Task: estimate the DFT (r2SCAN) result for a neutral Li interstitial in Li2SrSnSe4 [I-42m] (32-atom cell, from the pure elements).
Answer: energy of formation 0.20 eV

Task: estimate the DFT (r2SCAN) result for the neutral P vacancy in ordered In0.5Ga0.5P0.25Sb0.75 [P3m1] (32-atom cell, from the pure elements).
Answer: energy of formation 2.57 eV

Q: What does DFT (PBEsol) give for a neutral Al self-interstitial in Ga3Al3As4Sb2 [Pmm2] (24-atom cell, from the pure elements)?
A: The energy of formation is 2.25 eV.

Task: estimate the AM05 result for neutral interstitial O in CdZn5S5Se [R3] (24-atom cell, from the pure elements) (remark: doubtful: it includes the strain energy of another functional's geometry).
Answer: energy of formation 0.12 eV

Task: estimate the DFT (PBEsol) result for a neutral Cu antisite on the Ag site (next to 8 Ag and 4 Cu) in Ag7Cu [I4/mmm] (32-atom cell, Ag-rich).
Answer: energy of formation -0.10 eV

Task: estimate the DFT (r2SCAN) result for the neutral Ge vacancy in Hf4AuGeN2 [P-6m2] (32-atom cell, from the pure elements) (remark: doubtful).
Answer: energy of formation 1.95 eV

Task: estimate the BLYP result for a neutral W vacancy (site 2 of 2) in Ta2W3C5 [Amm2] (30-atom cell, from the pure elements) (remark: doubtful: it includes the strain energy of another functional's geometry).
Answer: energy of formation 3.97 eV

Q: What does optB88-vdW give for a neutral Se self-interstitial in ordered PtS0.5SeTe0.5 [Pm] (24-atom cell, from the pure elements) (remark: doubtful: it includes the strain energy of another functional's geometry)?
A: The energy of formation is 2.92 eV.

Q: What does AM05 give for a neutral Cu antisite on the Ge site in Cu5Ge [Cmmm] (36-atom cell, Ge-rich) (remark: doubtful: it includes the strain energy of another functional's geometry)?
A: The energy of formation is 0.26 eV.

Task: estimate the BEEF-vdW result for the neutral Ni vacancy (site 4 of 4) in Fe2Ni9Zn [P4/mmm] (48-atom cell, from the pure elements) (remark: doubtful: it includes the strain energy of another functional's geometry).
Answer: energy of formation 1.26 eV

Q: What does DFT (PBEsol) give for a neutral Si vacancy (site 5 of 9) in WCo4NiSi9 [R3m] (45-atom cell, from the pure elements)?
A: The energy of formation is 2.74 eV.

Task: estimate the DFT (r2SCAN) result for a neutral Mg antisite on the Zn site in Mg2CoZn3 [R-3m] (24-atom cell, from the pure elements).
Answer: energy of formation 0.74 eV

Task: estimate the DFT (r2SCAN) result for a neutral K vacancy in CsK2Au3Sb2 [R-3m] (32-atom cell, from the pure elements) (remark: doubtful).
Answer: energy of formation 1.81 eV

Task: estimate the HSE06+D3(BJ) result for the neutral Ga vacancy in Mg2Ga2S5 [P-3m1] (36-atom cell, from the pure elements) (remark: doubtful: it includes the strain energy of another functional's geometry).
Answer: energy of formation 5.72 eV

Task: estimate the TM result for the neutral Pt vacancy (next to 4 Pt and 8 Zn) in RhPt5Zn6 [P2/m] (24-atom cell, from the pure elements) (remark: doubtful: it includes the strain energy of another functional's geometry).
Answer: energy of formation 1.82 eV

Task: estimate the DFT (LDA) result for the neutral Si vacancy (site 1 of 3) in Si7C [I-42m] (32-atom cell, Si-rich) (remark: doubtful: it includes the strain energy of another functional's geometry).
Answer: energy of formation 3.42 eV

Q: What does MACE-MPA-0 (machine-learned potential) give for a neutral Fe antisite on the Sc site in Sc2HfFe9 [R-3m] (36-atom cell, from the pure elements)?
A: The energy of formation is 1.46 eV.

Q: What does hybrid DFT (HSE06) give for a neutral In self-interstitial in In3Ga3As2Sb4 [P3m1] (36-atom cell, from the pure elements) (remark: doubtful: it includes the strain energy of another functional's geometry)?
A: The energy of formation is 1.96 eV.

Task: estimate the MACE-MPA-0+D3(BJ) (machine-learned potential) result for the neutral O vacancy (4-fold site) in cesium diuranate [C2/m] (33-atom cell, from the pure elements).
Answer: energy of formation 3.46 eV

Task: estimate the DFT (r2SCAN) result for a neutral Pd antisite on the Mo site in Mg2MoPd9 [P4/mmm] (48-atom cell, from the pure elements).
Answer: energy of formation 0.01 eV

Task: estimate the r²SCAN+rVV10 result for neutral interstitial Li in Ba4NiO6 [R-3c] (44-atom cell, from the pure elements) (remark: doubtful: it includes the strain energy of another functional's geometry).
Answer: energy of formation -0.82 eV

Q: What does PET-MAD-S 1.6 (machine-learned potential) give for neutral interstitial H in Pb2AsI [R3m] (28-atom cell, from the pure elements)?
A: The energy of formation is 0.40 eV.

Q: What does DFT (r2SCAN) give for the neutral Ga vacancy in Mg3Pt2PdGa3 [P31m] (27-atom cell, from the pure elements)?
A: The energy of formation is 1.30 eV.

Q: What does DFT (PBEsol) give for a neutral S antisite on the Hf site in a sheet of Hf2TiS6 (36-atom cell, from the pure elements)?
A: The energy of formation is 5.84 eV.

Task: estimate the HSE06+D3(BJ) result for neutral interstitial Cu in Hf2TiTe6 [R-3] (36-atom cell, from the pure elements) (remark: doubtful: it includes the strain energy of another functional's geometry).
Answer: energy of formation 0.29 eV

Task: estimate the hybrid DFT (HSE06) result for a neutral H interstitial in CsMnCl3 [Pm-3m] (30-atom cell, from the pure elements) (remark: doubtful: it includes the strain energy of another functional's geometry).
Answer: energy of formation 2.36 eV

Q: What does hybrid DFT (HSE06) give for a neutral Sb antisite on the Ni site (site 1 of 2) in Ni6InSb [P-6m2] (24-atom cell, from the pure elements) (remark: doubtful: it includes the strain energy of another functional's geometry)?
A: The energy of formation is 0.97 eV.

Q: What does MS1 give for a neutral Cu self-interstitial in NbCuSe2 [P63mc] (32-atom cell, from the pure elements) (remark: doubtful: it includes the strain energy of another functional's geometry)?
A: The energy of formation is 1.51 eV.

Task: estimate the r²SCAN+rVV10 result for a neutral Cr antisite on the Rh site in Cr2RhN [P-6m2] (36-atom cell, from the pure elements).
Answer: energy of formation 0.65 eV

Task: estimate the hybrid DFT (HSE06) result for a neutral Mn antisite on the Zn site in Mn2ZnC [P63/mmc] (32-atom cell, from the pure elements) (remark: doubtful: it includes the strain energy of another functional's geometry).
Answer: energy of formation 0.38 eV

Q: What does DFT (r2SCAN) give for the neutral Zn vacancy in Ni3Zn [I4/mmm] (32-atom cell, Ni-rich)?
A: The energy of formation is 1.87 eV.

Q: What does hybrid DFT (HSE06) give for neutral interstitial H in Y3InO [P63/mmc] (30-atom cell, from the pure elements) (remark: doubtful: it includes the strain energy of another functional's geometry)?
A: The energy of formation is -1.04 eV.